First-principles data

When O8 Pt1 Sr1 V2 (P-3m1) is calculated with r2SCAN, the 11 component of the elastic stiffness tensor in Voigt notation is 145 GPa, the 12 component of the elastic stiffness tensor in Voigt notation is 78.5 GPa, the 13 component of the elastic stiffness tensor in Voigt notation is 54.9 GPa, the 33 component of the elastic stiffness tensor in Voigt notation is 106 GPa, the 44 component of the elastic stiffness tensor in Voigt notation is 18.1 GPa and the 14 component of the elastic stiffness tensor in Voigt notation is 17.3 GPa.
When Sc7V9O24 (P1) is calculated with r2SCAN+U, the 24 component of the elastic stiffness tensor in Voigt notation is 0.3 GPa, the 25 component of the elastic stiffness tensor in Voigt notation is -1.1 GPa, the 26 component of the elastic stiffness tensor in Voigt notation is -5.2 GPa, the 34 component of the elastic stiffness tensor in Voigt notation is -1.0 GPa, the 35 component of the elastic stiffness tensor in Voigt notation is 4.8 GPa and the 36 component of the elastic stiffness tensor in Voigt notation is 8.0 GPa.
We ran r2SCAN+rVV10 on Ag1 Al2 Au1 Te4 (I-4) and found that its 11 component of the elastic stiffness tensor in Voigt notation is 71.2 GPa, its 12 component of the elastic stiffness tensor in Voigt notation is 45.8 GPa, its 13 component of the elastic stiffness tensor in Voigt notation is 46.9 GPa, its 33 component of the elastic stiffness tensor in Voigt notation is 67.6 GPa, its 44 component of the elastic stiffness tensor in Voigt notation is 24.8 GPa and its 66 component of the elastic stiffness tensor in Voigt notation is 26.4 GPa.
When B6 Mg2 Ru1 (Pbam) is calculated with r2SCAN, the 44 component of the elastic stiffness tensor in Voigt notation is 101 GPa, the 55 component of the elastic stiffness tensor in Voigt notation is 124 GPa and the 66 component of the elastic stiffness tensor in Voigt notation is 172 GPa.
We ran r2SCAN on Ba2 H6 Pt1 (Cmce) and found that its 11 component of the elastic stiffness tensor in Voigt notation is 60.6 GPa, its 12 component of the elastic stiffness tensor in Voigt notation is 25.7 GPa, its 13 component of the elastic stiffness tensor in Voigt notation is 25.7 GPa, its 22 component of the elastic stiffness tensor in Voigt notation is 63.2 GPa, its 23 component of the elastic stiffness tensor in Voigt notation is 30.8 GPa and its 33 component of the elastic stiffness tensor in Voigt notation is 63.2 GPa.
We ran r2SCAN on MoIr2 (Pnma) and found that its 11 component of the elastic stiffness tensor in Voigt notation is 591 GPa, its 12 component of the elastic stiffness tensor in Voigt notation is 223 GPa, its 13 component of the elastic stiffness tensor in Voigt notation is 213 GPa, its 22 component of the elastic stiffness tensor in Voigt notation is 681 GPa, its 23 component of the elastic stiffness tensor in Voigt notation is 210 GPa and its 33 component of the elastic stiffness tensor in Voigt notation is 597 GPa.
When Cr2 N6 Sr5 (C2/c) is calculated with r2SCAN, the 46 component of the elastic stiffness tensor in Voigt notation is -8.7 GPa.
When AgZn4 (Immm) is calculated with r2SCAN, the 11 component of the elastic stiffness tensor in Voigt notation is 104 GPa, the 12 component of the elastic stiffness tensor in Voigt notation is 90.0 GPa, the 13 component of the elastic stiffness tensor in Voigt notation is 57.6 GPa, the 22 component of the elastic stiffness tensor in Voigt notation is 102 GPa, the 23 component of the elastic stiffness tensor in Voigt notation is 94.1 GPa and the 33 component of the elastic stiffness tensor in Voigt notation is 182 GPa.
When Ba1 Ga1 La1 S4 (P2₁/m) is calculated with r2SCAN+rVV10 (remark: elastically unstable), the 44 component of the elastic stiffness tensor in Voigt notation is 21.2 GPa, the 55 component of the elastic stiffness tensor in Voigt notation is 31.8 GPa, the 66 component of the elastic stiffness tensor in Voigt notation is -3.9 GPa, the 15 component of the elastic stiffness tensor in Voigt notation is -20.7 GPa, the 25 component of the elastic stiffness tensor in Voigt notation is 0.9 GPa and the 35 component of the elastic stiffness tensor in Voigt notation is 2.0 GPa.
When In4 Ni1 Pt1 Sr2 (Amm2) is calculated with r2SCAN, the 44 component of the elastic stiffness tensor in Voigt notation is 29.3 GPa, the 55 component of the elastic stiffness tensor in Voigt notation is 27.2 GPa and the 66 component of the elastic stiffness tensor in Voigt notation is 52.9 GPa.
When Pd4 Sb3 Sn1 (Imm2) is calculated with r2SCAN, the 11 component of the elastic stiffness tensor in Voigt notation is 153 GPa, the 12 component of the elastic stiffness tensor in Voigt notation is 86.6 GPa, the 13 component of the elastic stiffness tensor in Voigt notation is 110 GPa, the 22 component of the elastic stiffness tensor in Voigt notation is 176 GPa, the 23 component of the elastic stiffness tensor in Voigt notation is 86.8 GPa and the 33 component of the elastic stiffness tensor in Voigt notation is 153 GPa.
We ran r2SCAN on Ag1 Mn1 S2 (C2/m) (remark: elastically unstable) and found that its 46 component of the elastic stiffness tensor in Voigt notation is -16.7 GPa.